DFT results

r2SCAN+rVV10 gives C10H6CoN6NaO8 [P-1] a C24 of 10.2 GPa, a C25 of -6.5 GPa, a C26 of 0.8 GPa, a C34 of 14.2 GPa, a C35 of -12.9 GPa and a C36 of -9.2 GPa.

r2SCAN predicts that Ga4PdRh3Y2 [P-4m2] has a resistivity × MFP, worst axis of 25.1 ×10⁻¹⁶ Ω m².